First-principles data

formula & symmetry & method & volume per atom [A^3/atom] \\
\hline
Zr₄PtAg & P4/mmm, No. 123 & GGA-PBEsol & 20.1 \\